Simulation summary

At the LDA level, stannite Cu₂HgGeS₄ (No. 121) shows a calculated gap between filled and empty levels of 0.070 eV.
According to r2SCAN, a (100) slab of tetragonal LaRhGe₃ (No. 107) (t_film = 8.9 Å) (remark: doubtful: it includes the strain energy of another functional's geometry) has a surface energy of 1.06 J/m².
At the HSE06@PBE level, a (010) slab of monoclinic Ge₂SiN₄ (No. 11) (t_film = 6.0 Å) shows a calculated band gap of 2.59 eV.
At the PBE level, a (001) thin film of ZrNi (thickness of about 8 Å, with substitution of the outermost Ni by Pt) shows a density of states within about 0.2 eV of the Fermi level of 0.910 states/eV per atom.